Simulation summary

crystal  symmetry  case  theory  remark  result
trigonal Ta$_{2}$NbMoCo$_{8}$  No. 156  -  PET-OMat-S (machine-learned potential)  -  lowest optical phonon at the zone centre (negative if imaginary) 51.84 cm⁻¹
Mo2PTe2  R-3m  -  vdW-DF-cx  -  magnetic moment 0.1 μB/atom
tetragonal La$_{2}$AlGaO$_{6}$  No. 123  -  LDA  -  calculated smallest direct gap 3.379 eV
monoclinic SnSiO$_{4}$  No. 7  under biaxial strain of +4.5% in the (001) plane  PBEsol  -  energy relative to the unstrained cell 5.342 meV/atom; mean in-plane stress, positive in tension 1.358 GPa
Al8Cu2PtRu  C2, no. 5  -0.5% biaxial strain in the (001) plane  PBE  -  longest distance from Cu to its first shell of neighbours 2.618 Å; strain normal to the (001) plane 0.651 %
cubic MgPd  No. 221  fixed MgAu cell  PBEsol  -  mean distance to the nearest neighbour 2.820 Å; mean distance from the Pd site to its 8 nearest neighbours 2.820 Å
rhombohedral SrAl$_{2}$ZrO$_{6}$  No. 155  -  PBEsol  doubtful  mean distance from the Zr site to its 3 nearest neighbours 2.057 Å
WMoSe$_{4}$  -  atomically thin sheet, in-plane ε$_{xx}$ = ε$_{yy}$ = +1%  PBEsol  -  ionization potential 5.3 eV
half-Heusler ScNiSb  -  -  MACE-MPA-0 (machine-learned potential)  -  volume 19 Å³/atom
tetragonal iron(II) telluride  No. 129  -  rev-vdW-DF2  -  formation energy 0.0 eV/atom
Si7C  P-43m  +0.8% biaxial strain in the (111) plane  optB88-vdW  -  density of states within about 0.2 eV of the Fermi level 0.039 states/eV per atom
monoclinic Cs$_{2}$Zn$_{2}$Sb$_{2}$SeS$_{5}$  No. 8  -  LDA  -  volume 26 Å³/atom